Calculated properties

Task: estimate the DD-RSH-CAM result for an interstitial Al atom in hexagonal lanthanum oxide in P-3m1, no. 164 (remark: this charge state isn't settled).
Answer: d_min(Al–O), q = 0 1.79 Å and d_min(Al–O), q = -1 1.78 Å